r2SCAN+rVV10 gives a surface W atom (bonded to H and 10 W; level with the adsorbate-free surface's top heavy atom; one of 2 alike) beside reacted SiH4 (split into SiH3 (on W) and H (on W)) on adsorbate-free W(110) (adsorbed at a surface density of 0.88 × 10¹⁴ per cm²) (remark: other products may be lower) a bond length d(W-H) of 1.90 Å, a length of the shortest tungsten–tungsten bond of 2.69 Å and a maximum W–W bond length of 3.16 Å.